HSE06 on r²SCAN geometries predicts that an O atom (bonded to 4 In at 2.09 to 2.52 Å) in In-Ga-O in the amorphous phase (In:Ga at. ratio 2:1) (pristine structure from quench run 3) (remark: such values missed their lab check; a learned potential made the glass) has a ¹⁷O quadrupolar coupling constant C_Q of 3.49 MHz.
hybrid DFT (HSE06) gives Pb_W in free-standing monolayer 2H-WSe2 (remark: not checked against measurements) a neutral defect formation energy E_f with respect to fcc lead and bcc tungsten of 5.75 eV.
r²SCAN+rVV10//rev-vdW-DF2 gives Rh(EtCp)(chd) adsorbed on Rh(211) precovered with 7.9 O per nm² (1.78 nm² cell, chd: 1,3-cyclohexadiene) (remark: the same calculation in rev-vdW-DF2 missed its lab check on clean surfaces; the layer rearranges into a higher form than its reference, and a lower one may exist; an adsorbate's ring lies on the surface, and has nearly left its metal; the slab's lower magnetic state isn't used) an adsorption energy E_ads (negative = bound) of -1.94 eV and a change in adsorbate binding energy from the clean surface (positive = weakened, negative = strengthened) of 2.30 eV.
DFT (r2SCAN) predicts that an H that isn't a hydroxyl's at an O vacancy holding one H (charge 0; with one electron trapped on metals) in amorphous In-Ga-Zn oxide (In:Ga:Zn = 1:2:1) (remark: not checked against measurements; a learned potential made the glass; such forms are almost never the stable ones; some sites may ionize in a larger cell; some sites have a separate and much higher structure than the next lower charge's) has a mean value of the isotropic ¹H hyperfine parameter over 21 sites of 50 MHz, a lowest ¹H Fermi contact hyperfine coupling among 21 sites of -5.0 MHz, an A_iso(¹H) (maximum of 21 sites) of 147 MHz, a 1σ dispersion in the isotropic part of the ¹H hyperfine tensor over 21 sites of 46 MHz and a ¹H isotropic hfc, mean over 5 sites where it bonds to 1 Ga of 24 MHz.
DFT (r2SCAN) predicts that a Ga atom (with a share of the trapped electrons; neighbours O at 1.87, 1.89 and 1.96 Å; nearest metal Ga at 2.49 Å; 1.41 Å from the defect) at an O vacancy (charge 0; the missing O was bonded to 2 Ga; nearest metals Ga at 1.4 Å, Ga at 1.6 Å, Ga at 2.7 Å, Ga at 3.6 Å and Ga at 3.6 Å) in amorphous-phase Ga2O3 (remark: not checked against measurements; a learned potential made the glass; with the core hole its sign may differ) has a Ga 1s XPS binding energy shift (initial-state approximation) referenced to the mean of all Ga sites in the defect-free film of 0.29 eV and a Ga 1s BE shift (initial state only, same atom, defective minus pristine) of 0.42 eV.
r²SCAN+rVV10 predicts that the reaction La-O + HCl → La-Cl + H-O of one molecule with one La-O bond in vitreous La2Si2O7 (for one 2.41 Å bond chosen for a low-energy transition state, attacked La bonded to 7 O, leaving O bonded to 1 Si and 2 La at 97° and 121° to that bond) (remark: this method missed its lab check on reaction energies; a learned potential made the glass; other bonds change too; the search is unsure in glasses with a metal; the molecule falls apart with no barrier; the attacked bond doesn't fully break) has a ΔG_rxn (25 °C, each gas at 1 bar) of -0.88 eV, a ΔG_rxn (400 °C, each gas at 1 bar) of -0.31 eV and a ΔG_rxn (900 °C, each gas at 1 bar) of 0.42 eV.
ωB97X-D3(BJ) gives a reaction intermediate of CuI + Al(C2H5)3 → Cu(C2H5) + Al(C2H5)2I (ligand exchange, gas phase) (2S+1 = 1, both reactant-side and product-side bonds present) a r_Al–I (bond formed during the reaction) of 2.83 Å and a MBO(Al–I) for the bond formed during the reaction of 0.40.
rev-vdW-DF2 gives CHCCH(CH)O adsorbed on the Ir (100) facet a net adsorbate charge (Bader partitioning of the electron density) of -0.94 e, an adsorption-induced work function change at a coverage of one adsorbate per 1.19 nm² of -0.63 eV and a highest harmonic wavenumber of the adsorbate of 2996 cm-1.
hybrid DFT (HSE06) predicts that substitutional beryllium on the zinc site (BeZn) in cubic ordered ZnSe0.25S0.75 (P-43m) (chemically ordered alloy) has a single stable charge state of the dopant of 0.00 e.
ωB97M-V//ωB97X-D3(BJ) gives gas-phase ligand exchange between TaH(CH3)3Cl and SiH4 to form TaH2(CH3)3 and SiH3Cl (remark: not checked against measurements) an enthalpy of reaction at 298 K of 90.0 kJ/mol, a ΔG_rxn (100 °C, 1 bar) of 78.7 kJ/mol, a ΔG_rxn (200 °C, 1 bar) of 75.7 kJ/mol, a ΔG_rxn (300 °C, 1 bar) of 72.8 kJ/mol and a ΔG_rxn (400 °C, 1 bar) of 69.8 kJ/mol.
DFT (r2SCAN) gives an O atom (bonded to 3 Ga at 1.82 to 1.97 Å) in Ga-Zn-O in the amorphous phase (Ga:Zn at. ratio 5:1) (pristine structure from quench run 7) (remark: such values missed their lab check; a learned potential made the glass) a ¹⁷O quadrupolar coupling constant C_Q of 5.75 MHz and a quadrupole asymmetry parameter η of 0.53.
harmonic transition-state theory on r²SCAN+rVV10//rev-vdW-DF2 gives the reaction Si2H6* → 2 SiH3* on Ni/Si-terminated NiSi(111) precovered with 1.3 iPr-amd per nm² (1.54 nm² cell, iPr-amd: N,N'-diisopropylacetamidinate) (remark: the same calculation in rev-vdW-DF2 missed its lab check on clean surfaces' barriers; any barrier to entering the layer is left out) a log10 of the reactive sticking probability at 300 °C, assuming no blocking by the layer of -4.1.